Formula; System; Theory; Remark; Result
Re segregant at the Ti-terminated Rh(111)/TiN(111) coincidence interface; 1.00 nm² of interface per solute atom, surface cell ratio 16:13, relative rotation 13.9°, residual TiN strain -0.4% / -0.4%; PBEsol; "not checked against measurements; an idealized interface, with no sites tried inside the TiN"; min E_seg vs. substitutional solute in bulk Rh (E_seg < 0: segregation favored) 0.18 eV
Zr solute atom at the Σ3 (112) symmetric tilt grain boundary about [1-10] in fcc Rh; Rh substitutional site, 0.5 Å off the boundary plane, 1 solute/0.71 nm²; r2SCAN; this method missed its lab check; segregation energy relative to a substitutional site in bulk Rh (negative = favorable segregation) -0.07 eV